First-principles data

Sr2Ga3Al [Cm] / PET-MAD-S 1.6 (machine-learned potential) / ΔE_f -0.51 eV per atom
Ga4N3Sb [P3m1], constrained to the Ga4N3As lattice / DFT-LDA / average DOS within approximately ±0.2 eV of the Fermi level 0.320 states/eV per atom